{"compound": "InGa2P2As", "space_group": "Imm2", "system": "-1.2% uniaxial strain along [100]", "method": "PBEsol", "unit-cell parameter a [Å]": 3.932, "b [Å]": 3.997, "cell length c [Å]": 17.15, "mass density [g/cm3]": 4.819, "average nearest-neighbor distance ⟨dNN⟩ [Å]": 2.409, "minimum first-shell distance around Ga [Å]": 2.369}